{"compound": "YTaN2O", "space_group": "#154", "method": "MACE-MPA-0 (machine-learned potential)", "atomic volume [Å^3/atom]": 13}
{"compound": "TaTi3V6W2", "space_group": "#160", "method": "r2SCAN", "atomic volume [Å^3/atom]": 15}